Computed values

| crystal | functional | remark | log10 of the forward rate constant in s⁻¹ (200 °C) | log10 of the forward rate constant in s⁻¹ (300 °C) | log10 of the forward rate constant in s⁻¹ (400 °C) | log10 of the backward rate constant in s⁻¹ (300 °C, per site at unit coverages) |
|---|---|---|---|---|---|---|
| the reaction CNH* → NH* + C* on Ir(111) | harmonic transition-state theory on rev-vdW-DF2 | this method missed its lab check on barriers | -7.5 | -4.2 | -2.0 | -4.7 |